Computed values

(01-12) InF₃, reaction In(acnac)* + 2 F* → In vacancy + InF2(acnac)(g) (acnac = 4-iminopent-2-en-2-olate) at a top In atom (originally bonded to 6 F), 1.17 nm^2 surface supercell by rev-vdW-DF2//r²SCAN+rVV10 (remark: not checked against measurements) => energy change on desorption of the etch product 3.89 eV
clean Co(0001) surface, surface Co atom (bonded to 9 Co, and to W of the adsorbate; 0.1 Å below the adsorbate-free surface's top heavy atom) beside the adsorbed product of the step WF6 → WF5* + F*, adsorption density 1.19 nm⁻² by PBEsol ΔSCF on r²SCAN+rVV10 geometries (remark: its lab check passed, but had no case like this; its calibration, in a metal, may not carry over; the product may have lower forms; about the mean of a spin-split line) => EB(Co 2p3/2) (EF = 0, calibrated to one experimental line) 778.63 eV
orthorhombic antipolar Hf₀.₅Zr₀.₅O₂ (space group No. 61, Pbca) containing potassium on 6.25% of its cation sites and charge-balancing oxygen vacancies on 4.69% of its O sites, cell and ions relaxed to zero stress, single Hf₁₅Zr₁₅K₂O₆₁ SQS cell by r²SCAN+rVV10 => ECN of O 3.3, average length of bonds to O 2.129 angstrom
a-InGaZnO (In:Ga:Zn = 1:2:1), Zn atom (bonded to 5 O; 3.85 Å from the defect) at interstitial H (charge +1; as a hydroxyl; nearest metals Ga at 2.4 Å, Ga at 2.5 Å, Zn at 2.9 Å, In at 3.1 Å and Ga at 3.2 Å) by HSE06 on r²SCAN geometries (remark: such values missed their lab check; a learned potential made the glass) => C_Q (e²qQ/h) of ⁶⁷Zn -13.4 MHz
non-crystalline In-Ga oxide of metal composition In:Ga = 2:1, O atom (bonded to 3 Ga; 2.50 Å from the defect) at an O vacancy holding one H (charge -1; as H on metal; the missing O was bonded to 2 In and 1 Ga; nearest metals Ga at 1.6 Å, In at 1.9 Å, In at 2.4 Å, In at 3.1 Å and Ga at 3.1 Å) by r2SCAN meta-GGA (remark: such values missed their lab check; a learned potential made the glass; metals trap two of the electrons, and in HSE06 such forms are almost never as stable as charge +1) => ¹⁷O C_Q 5.62 MHz, electric-field-gradient (EFG) asymmetry η 0.65
GeO₂(110) (rutile, fluorinated, initial terminal F: 5.6 nm⁻², initial bridging F: 5.6 nm⁻², HF adsorbed: 7.5 nm⁻²), 1.07 nm^2 surface supercell by r²SCAN+rVV10 (remark: a rebuilt layer, which a real surface needn't reach; sensitive to the slab's thickness) => pre-modification mean Bader charge of surface Ge that becomes bonded to 1 added F 2.64 e, q_Ge from Bader analysis, averaged over surface Ge with 1 bonded added F, after modification 2.66 e, average initial length of the Ge–O back bonds left unbroken by the modification, for surface Ge atoms that bond to 1 added F 1.922 angstrom, mean d(Ge–O) of intact back bonds, post-modification, surface Ge with 1 added F 1.853 angstrom
monoclinic hafnium dioxide, (C_O–S_O) defect complex, charge -1, spin 1/2, on the O site with 4 Hf at a mean 2.20 Å and the O site with 3 Hf at a mean 2.08 Å, about C1 symmetry, nucleus: Hf with 6 O at 2.10 to 2.23 Å, 1 C at 2.20 Å and 1 S at 3.02 Å, 2.2 Å from the atom with the most spin by HSE06 hybrid DFT (remark: this charge is never the stable one; the isotropic part lacks core polarization) => isotropic component of the ¹⁷⁷Hf hyperfine tensor -7.66 MHz, ¹⁷⁷Hf dipolar HFC A_dip (A∥ = A_iso + 2A_dip) 0.93 MHz
ZrHI₃ adsorbed on Al-terminated D023-ZrAl₃(110) by rev-vdW-DF2 => closest Zr(ads)–Al(surf) contact 2.96 angstrom, minimum Zr-Zr bond length between adsorbate and surface 3.00 angstrom, closest H(ads)–Al(surf) contact 1.74 angstrom, closest I(ads)–Al(surf) contact 2.76 angstrom, Zr-H bond length of the adsorbed species 1.99 angstrom, longest Zr–I bond in the adsorbed species 2.97 angstrom